Rb2NiCl5 (No. 107), (100) surface plane, slab thickness = 10.5 Å
functional: DFT (r2SCAN)
E_vac − E_VBM: 6.83 eV

CsMgI3 (No. 194), (10-10) surface plane, slab thickness = 7.0 Å
functional: TASK
E_vac − E_VBM: 5.64 eV

CaPb2Br6, Te substituting for Br (next to 3 Pb) in a sheet, 1 in 18
functional: DFT (r2SCAN)
remark: doubtful
E_vac − E_VBM: 6.71 eV

Tl2Cu2ZrS4 (No. 12), (010) surface plane, slab thickness = 7.4 Å
functional: hybrid DFT (HSE06)
E_vac − E_VBM: 5.59 eV

MgCdSSe (No. 31), (100) surface plane, slab thickness = 10.4 Å
functional: rev-vdW-DF2
E_vac − E_VBM: 6.17 eV

Ca2In2S5 (P-3m1), sheet, 2 layers
functional: mTASK
E_vac − E_VBM: 6.08 eV

Rb2NbO3F, (100) film, about 10 Å thick, with Cs for the outermost Rb
functional: DFT-PBEsol
E_vac − E_VBM: 3.65 eV

CsO3Br (No. 160), (11-20) surface plane, slab thickness = 12.9 Å
functional: r²SCAN+D4
E_vac − E_VBM: 6.83 eV

Cs2InBiI6 (No. 148), (10-10) surface plane, slab thickness = 7.7 Å
functional: r²SCAN+D3(BJ)
E_vac − E_VBM: 5.67 eV

PdSeI2 (No. 2), (010) surface plane, slab thickness = 19.0 Å
functional: DFT (r2SCAN)
E_vac − E_VBM: 5.84 eV

InGa2BAs4 (No. 8), (010) surface plane, slab thickness = 5.9 Å
functional: mBEEF
E_vac − E_VBM: 5.38 eV

CsBiSTe (No. 160), (11-20) surface plane, slab thickness = 10.9 Å
functional: DFT-PBEsol
E_vac − E_VBM: 4.02 eV